DFT results

We ran LAK on r²SCAN geometries on an In atom (bonded to 5 O; 2.23 Å from the defect) at an O vacancy (charge 0; the missing O was bonded to 4 In; nearest metals In at 1.6 Å, In at 1.8 Å, In at 2.2 Å, In at 2.5 Å and In at 3.6 Å) in amorphous In2O3 (remark: such values missed their lab check, which had only other elements; a learned potential made the glass) and found that its ¹¹⁵In C_Q is -155 MHz.

We ran rev-vdW-DF2 on the reaction CuCl* + Zn* → ZnCl* + Cu* on Cu(111) (remark: this method missed its lab check; the saddle is only one stage's, and another may be higher; a lower minimum lies just before the saddle; DFT didn't follow the whole path; the top lies below the separated reactants or products) and found that its ETS − EIS, with the reactants adsorbed separately as the initial state is -0.07 eV.

We ran r²SCAN+rVV10 on an m-ZrO2 (100) slab in vacuum (P21/c, 3 cation layers) (bare) (remark: not checked against measurements) and found that its bond length averaged over cation layer 1 counting inward from the surface with the higher vacuum level E_vac is 2.090 Å, its bond length averaged over cation layer 2 counting inward from the surface with the higher vacuum level E_vac is 2.142 Å and its bond length averaged over cation layer 3 counting inward from the surface with the higher vacuum level E_vac is 2.030 Å.

When C at an interstitial site (C_{i}) in anatase titanium(IV) oxide (I4_1/amd) is calculated with r²SCAN, the nearest-neighbour distance dNN of C (neighbour: O), charge +4 is 1.28 Å and the nearest-neighbour distance dNN of C (neighbour: O), charge 0 is 1.23 Å.

When an extra Mg atom in amorphous SiOₓ with x = 1.5 (Fermi level at mid-gap) is calculated with HSE06 on r²SCAN geometries (remark: not checked against measurements; the glass is a bond-switching model; no lower charge was tried), the ground-state charge state is 0.00 e.

We ran ωB97M-V//ωB97X-D3(BJ) on the removal of one fluorine atom from an isolated PFBr molecule to leave PBr (remark: not checked against measurements) and found that its bond dissociation energy D_0 is 4.87 eV.

We ran harmonic transition-state theory on r²SCAN+rVV10//rev-vdW-DF2 on the reaction Mo((CH3)3CN)(N(CH3)2)* → Mo(N(CH3)2)* + (CH3)3CN* on Si-terminated hexagonal MoSi2(10-11) (remark: the same calculation in rev-vdW-DF2 missed its lab check on barriers; the saddle has no imaginary mode on a rigid slab) and found that its log10 of the rate constant of the forward reaction in s⁻¹ at 200 °C is 10.3, its log10 of the rate constant of the forward reaction in s⁻¹ at 300 °C is 11.0, its log10 of the rate constant of the forward reaction in s⁻¹ at 400 °C is 11.5 and its common logarithm of the rate constant of the back reaction in s⁻¹ per site, at 300 °C and unit coverages is 7.1.

We ran r²SCAN + Kubo-Greenwood on PBEsol geometries on randomly located nitrogen interstitial defects (N_i) in nickel monosilicide (Pnma) (6.2 per 100 lattice sites, atoms at rest, averaged over directions) (remark: not checked against measurements; a cell changed shape, which a film might not allow) and found that its residual electrical resistivity is 127 μΩ·cm and its specific residual resistivity of the defects ρ0/c is 20 μΩ cm per % of sites.

We ran ωB97X-D3(BJ) on the transition state of the gas-phase ligand exchange Ru(Me-amd)2(CO)2 + Si2H6 → RuH(Me-amd)(CO)2 + CH3NC(CH3)N(CH3)SiH2SiH3 (singlet path, step 1 of 2; Me-amd: N,N'-dimethylacetamidinate) and found that its absolute frequency of the imaginary mode is 128 cm-1 and its net Hirshfeld charge on the first reactant moiety is 0.12 e.

When an N atom (in N2; bonded to N, and to Co of the surface) of reacted N2O (split into N2 (on Co) and O (on Si)) on clean Si-Co-Si trilayer-terminated CoSi2(111) (coverage 0.91 per nm²) is calculated with r²SCAN ΔSCF on r²SCAN+rVV10 geometries (remark: not checked against measurements; other products may be lower), the core-level N 1s binding-energy shift (relative to N bonded to N and O in gaseous N2O, after adding the adsorbate-free surface's work function) is -7.19 eV, the initial-state part of the N 1s shift (relative to N bonded to N and O in gaseous N2O, after adding the adsorbate-free surface's work function) is -2.55 eV and the final-state (screening) part of the N 1s shift (relative to N bonded to N and O in gaseous N2O, after adding the adsorbate-free surface's work function) is -4.64 eV.

When a-Al2O3/a-InGa3Zn2O8 interface with a nearby oxygen vacancy (5.1 Å into the amorphous Al2O3 from interface 2, total charge 0, reaction: the O vacancy + H2 → 2 H on its cations) is calculated with HISS + transition-state theory with a kT/h prefactor (remark: one path at one site in one model; the reactants have a lower arrangement; not checked against measurements), the log₁₀ of the forward reaction rate (s⁻¹) including zero-point energy at 125 °C is 2.5 and the log₁₀ of the forward reaction rate (s⁻¹) including zero-point energy at 400 °C is 7.0.

When an H atom (neighbours In at 1.76 Å (which has 5 O); nearest O at 2.57 and 2.78 Å) at an O vacancy holding two H (charge 0; as two H on metals; the missing O was bonded to 2 Ga and 1 Zn; nearest metals Ga at 1.7 Å, Ga at 1.9 Å, Zn at 3.4 Å, In at 3.9 Å and Ga at 4.1 Å) in low-density a-InGaZnO4 model with ρ = 5.24 g·cm⁻³ is calculated with r²SCAN (remark: such values missed their lab check, which had only other elements; a learned potential made the glass), the ²H QCC (C_Q) is 0.057 MHz and the η (EFG) is 0.06.

We ran r²SCAN + Boltzmann transport with a constant relaxation time on MoPt2Si3 (Pmc2_1) (r2SCAN structure, axes a < c < b) (remark: this method missed its lab check on Hall coefficients for a constant mean free path; so anisotropic that a polycrystal's value can lie far from the mean) and found that its weak-field ordinary Hall coefficient at 295 K with the magnetic field along the a axis is -6.26 ×10⁻¹⁰ m³/C, its ordinary Hall coefficient for B ∥ b and ωcτ ≪ 1 at 295 K (RH < 0 for electrons) is 1.53 ×10⁻¹⁰ m³/C, its ordinary Hall resistivity per unit field ρH/B at 295 K for weak B along c (negative for electron-like conduction) is 1.55 ×10⁻¹⁰ m³/C and its ordinary RH at 295 K (low-field limit, directional average, negative if electron-like) is -1.06 ×10⁻¹⁰ m³/C.

When rock salt GaN with In on 16.7% of the cation sites (stress-free, one quasi-random Ga40In8N48 cell) is calculated with LDA (remark: the same calculation in HSE06 missed its lab check), the computed E_gap (counting any defect levels) is 0.62 eV.

When clean RuAl(110) is calculated with PBEsol ΔSCF on r²SCAN+rVV10 geometries (remark: its lab check passed, but had no case like this; its calibration, in a metal, may not carry over), the Ru 3d5/2 core-level binding energy of interior atoms in the bulk, relative to EF and calibrated against one experimental line is 278.68 eV and the Al 2p3/2 core-level binding energy of interior atoms in the bulk, relative to EF and calibrated against one experimental line is 71.67 eV.

We ran transition-state theory on ωB97M-V//r²SCAN+rVV10 on the reaction O-H* + Mo(MeCp)(CO)2(NO) → O-Mo(CO)2(NO)* + MeCpH (Mo(MeCp)(CO)2(NO) = dicarbonyl(methylcyclopentadienyl)(nitrosyl)molybdenum) on amorphous SiO2 surface with an OH density of 4.1 nm⁻² (1.45 nm² cell, gas at 10 Pa) (remark: r2SCAN+rVV10 missed its lab check on sticking probabilities; one patch of a glass that a learned potential made; the slab has a lower form) and found that its Arrhenius parameter Ea for the rate constant from the adsorbed state at 250 °C is 2.06 eV, its common logarithm of the forward reaction rate coefficient (per second, from the adsorbed state) at 250 °C is -5.6, its log10 of the reverse rate constant in s⁻¹ at 250 °C is 2.5 and its log10 of the reactive sticking coefficient at 250 °C is -12.9.

When the reaction O-H* + O-BCl2* → (O)2BCl* + HCl (later ligand exchange; following O-H* + BCl3 → O-BCl2* + HCl; the grafted B is bonded to one O of the surface) on (0001)-oriented α-Al2O3 with a hydroxylated surface, 15.3 bridge-bonded OH per nm² (1.37 nm² cell) is calculated with r²SCAN+rVV10 (remark: this method missed its lab check on barriers), the forward reaction barrier, Ea,fwd is 0.47 eV, the reverse barrier from the adsorbed products is 0.87 eV and the max(Ej − Ei) over all states i and later states j of the reaction path, including the desorbed state is 0.63 eV.

When rearranged, initially bare β-Si3N4(0001) with 4.0 N/nm² each replaced by 3 F (1.50 nm² cell) is calculated with rev-vdW-DF2//r²SCAN+rVV10 (remark: a rebuilt layer, which a real surface needn't reach), the change in vacuum level on surface modification, aligned to the potential in the slab interior is 1.05 eV.

We ran r²SCAN on an O atom (bonded to 1 In, 2 Ga and 1 Zn; 3.11 Å from the defect) at interstitial H (charge -1; as H on metal; nearest metals Zn at 1.7 Å, Zn at 1.7 Å, Ga at 2.5 Å, Zn at 3.0 Å and Ga at 3.2 Å) in amorphous multicomponent oxide with In, Ga and Zn cations in a mole ratio of 1:1:2 (remark: not checked against measurements; a learned potential made the glass; usually not the lowest form at this charge; without the cell's charged background, about 0.2 eV higher per unit of positive charge; with the core hole its sign may differ) and found that its O 1s BE shift (initial state only) vs. mean O BE of the defect-free film is -0.25 eV and its initial-state O 1s core-level binding energy shift relative to the same atom in the defect-free structure is -0.28 eV.

When CHNH2* → CNH2* + H* on Co(0001) is calculated with rev-vdW-DF2 (remark: not checked against measurements), the surface reaction energy ΔE, each adsorbate in its own cell is -0.61 eV.

We ran r²SCAN-D4//ωB97X-D3(BJ) on the gas-phase ligand exchange Ru(C2H5)Cp(CO)2 + Al(CH3)3 → Ru(CH3)Cp(CO)2 + Al(C2H5)(CH3)2 (remark: not checked against measurements; a lower saddle may exist) and found that its TS enthalpy at 298 K relative to separated reactants (singlet pathway, step 2 of 2) is 120.3 kJ mol⁻¹.

When the gas-phase dissociative ionization e⁻ + Hf(NMe2)2(OMe) → Hf(NMe2)2⁺ + OCH3 + 2 e⁻ is calculated with PBE0-D3(BJ)//ωB97X-D3(BJ) (remark: not checked against measurements), the 0 K thermochemical limit for the reaction is 10.51 eV.

We ran transition-state theory with Eckart tunneling on ωB97M-V//ωB97X-D3(BJ) on the gas-phase oxidative addition Rh(C2H4)Cp + CH3OH → RhH(C2H4)(CH3O)Cp (remark: this method missed its lab check on rates; may be far slower at low pressure) and found that its log10 of the per-collision reaction probability at 100 °C in the high-pressure limit is -9.2, its log10 of the per-collision reaction probability at 200 °C in the high-pressure limit is -8.4, its log10 of the per-collision reaction probability at 300 °C in the high-pressure limit is -7.9 and its log10 of the per-collision reaction probability at 400 °C in the high-pressure limit is -7.5.

When gaseous SiOBr2 (name: dibromooxosilicon) is calculated with binary-encounter-Bethe (BEB) theory on Hartree-Fock orbitals with an ωB97M-V threshold (remark: not checked against measurements), the total electron-impact ionization cross section at 100 eV is 10.5 Å², the total electron-impact ionization cross section at 200 eV is 8.23 Å², the total electron-impact ionization cross section at 500 eV is 4.76 Å² and the total electron-impact ionization cross section at 1000 eV is 2.87 Å².

We ran HSE06 ΔSCF on r²SCAN+rVV10 geometries on an N atom (bonded to 2 C and Si, and to Hf of the surface) of intact adsorbed trimethyl(pyrrolidino)silane on hydroxylated m-HfO2(-111) with terminal and bridging OH coverages of 2.3 and 2.3 nm⁻² (coverage 0.76 per nm²) (remark: not checked against measurements) and found that its core-level N 1s binding-energy shift (relative to N bonded to 2 C and Si in gaseous SiMe3(NC4H8)) is 0.66 eV.

We ran r²SCAN+rVV10 on a free-standing (111) slab of polar orthorhombic (Pca21) Hf0.5Zr0.5O2 with 3 cation layers (polar axis c, Hf and Zr in alternate planes, with 1 × (F⁻ added on the positive face and O replaced by F on the negative face) per 45 Å² cell) (remark: not checked against measurements) and found that its average bond length in cation layer 1 from the positive polar surface is 2.122 Å, its average bond length in cation layer 2 from the positive polar surface is 2.138 Å and its average bond length in cation layer 3 from the positive polar surface is 2.116 Å.

We ran PBEsol on polar orthorhombic (Pca21) Hf0.75Zr0.25O2 with Al on 12.5% of the cation sites and compensating vacancies on 3.12% of the O sites (stress-free, one quasi-random Hf21Zr7Al4O62 cell, single domain, axis 1 the long one and 3 along the polarization as counted from fluorite) (remark: not checked against measurements) and found that its clamped-film piezoelectric coefficient d33,f along c is -6.93 pm/V.

When the gas-phase dissociation SnCl(NMe2) → Sn(NMe2) + Cl is calculated with B2GP-PLYP-D3(BJ)//ωB97X-D3(BJ) (remark: not checked against measurements), the bond dissociation energy D_0 is 4.11 eV.

When the etch step (*Ge)2(*GeH)GeF + HF(g) + H2O(g) → (*Ge)2GeF2 + *GeH2 + H2O(g) (HF breaking the Ge-Ge dimer bond, with H2O as the proton's relay) on Ge(100)-(2×1), with one H on each dimer atom (1.28 nm² cell) is calculated with HSE06-D3(BJ)//r²SCAN+rVV10 with a ωB97M-V cluster correction (remark: not checked against measurements), the pre-reaction coadsorption energy of the two molecules (negative values indicate binding) is -0.86 eV, the reaction energy from separated reactants to separated products is -0.65 eV, the energy of the adsorbed products relative to the separated reactants is -0.96 eV and the desorption energy E_des of the volatile product is 0.31 eV.

We ran LAK on r²SCAN geometries on an In atom (with a share of the trapped electrons; neighbours O at 2.10, 2.22, 2.30 and 2.49 Å; nearest metal Ga at 2.65 Å; 3.44 Å from the defect) at interstitial H (charge -1; as a hydroxyl; nearest metals Ga at 2.4 Å, Zn at 2.5 Å, Zn at 2.5 Å, Zn at 2.7 Å and Ga at 2.7 Å) in amorphous multicomponent oxide with In, Ga and Zn cations in a mole ratio of 1:3:2 (remark: such values missed their lab check, which had only other elements; a learned potential made the glass; metals trap two of the electrons, and in HSE06 such forms are almost never as stable as charge +1; includes a lasting rearrangement of the glass; the sign means little, as η is near 1) and found that its ¹¹⁵In C_Q is -479 MHz and its η (EFG) is 0.88.

We ran r²SCAN ΔSCF on r²SCAN+rVV10 geometries on a Hf atom (bonded to 4 Cl, and to 2 O of the surface) of intact adsorbed HfCl4 on Si(100)-2×1 surface saturated with H–Si–Si–OH dimers, all oriented the same way within a row (coverage 0.85 per nm²) (remark: not checked against measurements; less sure for a transition metal in a compound) and found that its initial-state component of the Hf 4f7/2 binding energy shift with respect to Hf coordinated by 4 Cl atoms in gaseous HfCl4 is -1.13 eV.

We ran B3LYP-D4/C-PCM on the second transition state of In-As bond breaking during aqueous etching of InAs with H3PO4 (modeled by the InCl2(H2O)-AsH2 cluster) (3 further explicit waters, etchant at 1 mol/L, a path on which the metal first binds the new group; at this point: H transfer) and found that its length of the In–As bond to the leaving group is 2.583 Å and its imaginary-mode frequency νi (magnitude) is 718 cm-1.